DFT-r2SCAN gives YMo2N5 [#5] a cell volume per atom of 16.3 Å^3/atom.
DFT-r2SCAN predicts that MoTc2Ni3Si3 [#62] has a cell volume per atom of 12.2 Å^3/atom.
DFT-r2SCAN gives Sr5As2S2 [P-4m2] a cell volume per atom of 31.0 Å^3/atom.
DFT-r2SCAN gives RbMgP [P4/nmm] a cell volume per atom of 26.7 Å^3/atom.
r2SCAN+U predicts that CoGaNbO6 [#14] has a cell volume per atom of 10.1 Å^3/atom.
DFT-r2SCAN predicts that Cr4B [Cmcm] has a cell volume per atom of 11.2 Å^3/atom.
r2SCAN+rVV10 predicts that Ru3Te5 [#166] has a cell volume per atom of 23.2 Å^3/atom.
DFT-r2SCAN predicts that Sr5O4 [#87] has a cell volume per atom of 20.2 Å^3/atom.